When Ca₂CoHfO₆ (P2₁/c) is calculated with HSE, the largest magnitude of the magnetisation integrated over one Co-centred atomic sphere is 0.99 μB.
When Ba₃Th₂PuN₆ (C2/m) is calculated with r²SCAN, the E_form is -1.3 eV atom⁻¹.